First-principles data

Crystal  Space group  System  Method  Result  experiment
C12H10Br2ZnN2O4  P-1  at the lattice parameters of C12H10Cl2ZnN2O4  vdW-DF-C09  calculated VBM–CBM gap 1.64 eV  -
Al4As4GaP  R3m  -  HSE06  calculated VBM–CBM gap 1.96 eV  -
CsO2Sm  R-3m  at the lattice parameters of RbSmO2  PBEsol  net spin moment 1.25 μB/atom  -
scandium(III) selenide (Sc2Se3)  Fddd  under biaxial strain of +1% in the (001) plane  HSE06  calculated VBM–CBM gap 1.48 eV  unstrained Sc2Se3 (Fddd): band gap 2.13 eV
YSc2Pd3  P4/mmm  at 5 GPa  mTASK  electronic DOS in a window of about ±0.2 eV centered on the Fermi energy 0.524 states/eV per atom  -
CIn2Zr2  R-3m  -  PET-OMAD-S (machine-learned potential)  modulus of rigidity (Hill average) 29.30 GPa; Hill-averaged Young's modulus 79.60 GPa; elastic stiffness coefficient c11 176.2 GPa; elastic stiffness coefficient c12 49.45 GPa; elastic stiffness coefficient c13 44.04 GPa; elastic stiffness coefficient c33 217.3 GPa  -
Al4CuNi3  Pmmm  -  PBEsol  E_form -0.57 eV/atom  -
kesterite Cu2GeTe4Zn  -  +1% [001] uniaxial strain  r2SCAN  mean transverse normal strain -0.350 %  -